At the HSE06 on r²SCAN geometries level, an O atom (neighbours Ga at 1.85 Å (which has 4 O), Ga at 1.89 Å (4 O), In at 2.03 Å (4 O); 2.65 Å from the defect) at an O vacancy (charge +1; the missing O was bonded to 1 In and 2 Ga; nearest metals Ga at 2.2 Å, In at 2.3 Å, Ga at 2.9 Å, In at 2.9 Å and Zn at 3.6 Å) in InGaZnO4 in the amorphous state (remark: a learned potential made the glass; this form is never the stable one in HSE06) shows a s-orbital spin population in the atom's PAW sphere of 0.010 electrons and a p component of the local spin magnetization in the PAW sphere of 0.051 electrons.